Calculated properties

When mobile electrons in LiSrSbS3 (P2_1/c) is calculated with r2SCAN+SOC, the S (900 K, doping 1e+18 cm⁻³) is -572 μV K⁻¹, the S (900 K, doping 1e+19 cm⁻³) is -375 μV K⁻¹, the S (900 K, doping 1e+20 cm⁻³) is -192 μV K⁻¹ and the S (900 K, doping 1e+21 cm⁻³) is -69 μV K⁻¹.